1. gaseous Mo(OMe), name: methoxomolybdenum: ωB97M-V without VV10//ωB97X-D3(BJ) dipole moment μ 1.80 D